DFT results

TiNi4PtAl2 [I4/mmm], partner: Cu(001) by r²SCAN => W_adh with Cu(001) (DFT, r²SCAN) 4.09 J/m2, adhesion-to-cohesion ratio for contact with copper (001) at the r²SCAN level 1.17
tetragonal MgPd₂ [I4/mmm], partner: Cu(001), face: (0 0 1) by r²SCAN => W_adh with Cu(001) (DFT, r²SCAN) 2.62 J/m2